Calculated properties

[SCAN+rVV10] rhombohedral Hf3NbMo2N6 (space group R3, no. 146): density of states within about 0.4 eV of the Fermi level = 0.266 states/eV per atom
[SCAN+rVV10] triclinic Pb2SnS2Se (space group P1, no. 1), P replacing Se (P_Se) (next to 3 Pb and 3 Sn), site fraction 1/6: calculated gap between filled and empty levels = 0.000 eV
[HSE06] tetragonal YMnFeSi2 (1 0 0) surface (space group I-4m2, no. 119), 5.8 Å thick film (remark: doubtful: it includes the strain energy of another functional's geometry): surface energy = 1.76 J/m2
[r2SCAN+rVV10] hexagonal titanium monoxide (space group P-62m, no. 189), Ce replacing Ti (Ce_Ti) (6-fold site), 5.56% Ce doping (remark: doubtful: the average over energy may be far from the value at the Fermi level itself, and can even change the other way): density of states within about 0.4 eV of the Fermi level = 0.314 states/eV per atom
[PBEsol] trigonal Sc3URe8 (space group P3m1, no. 156), neutral Re antisite on the Sc site (Re_Sc) (next to 12 Re, 1 Sc and 3 U), 36-atom supercell, elemental reference states: defect formation energy = 2.14 eV
[HSEsol] VPtSe4, ultrathin sheet: calculated widest gap near the Fermi level = 1.040 eV, calculated gap between filled and empty levels = 1.040 eV, largest spin moment on one atom = 1.310 μB
[r2SCAN+SOC] TiPt2Cu (space group P4/mmm), (110) surface, 11.4 Å film: work function = 4.76 eV
[vdW-DF2] monoclinic La8Al2Sb2Se3S (space group C2/m, no. 12) (remark: doubtful: it includes the strain energy of another functional's geometry): energy of mixing from La4AlSbSe2 and La4AlSbS2 in the P2/m structure = 0.207 meV/atom
[r2SCAN] triclinic H2Pb3O3I2 (space group P-1, no. 2), neutral H vacancy (V_H), 40-atom supercell, elemental reference states: defect formation energy = 2.21 eV
[vdW-DF] half-Heusler ZrNiGe: hole mass (harmonic mean over directions) = 0.603 m_e
[r2SCAN] orthorhombic ZrCoGe (0 0 1) surface (space group Pnma, no. 62), 7.1 Å thick film: work function = 3.48 eV
[r2SCAN+D3(BJ)] α-titanium trichloride (space group R-3, no. 148), ultrathin sheet, 1-layer slab (remark: doubtful: the run may have ended in a false, metastable or unconverged electronic or spin state): density of states within about 0.2 eV of the Fermi level = 0.878 states/eV per atom, spin polarisation near the Fermi level = 100 %